DFT results

Within rev-vdW-DF2 with spin-orbit coupling, the bilayer with SnSe2 below and SnSSe above, AbC AcB stacking, SnSSe layered Se-Sn-S from the bottom (stacking order: bottom → top, anions: uppercase, in-plane lattices: strained to match) (remark: not checked against measurements) is found to have a vacuum-aligned VBM at Γ (upper-side vacuum) of -6.272 eV, a fraction of the VBM probability density in layer 1 from the bottom of 90 %, a fraction of the VBM probability density in layer 2 from the bottom of 10 %, an EC(M) − E_vac,top of -5.742 eV, a layer-resolved CBM weight (layer 1, numbered bottom to top) of 36 % and a layer-resolved CBM weight (layer 2, numbered bottom to top) of 64 %.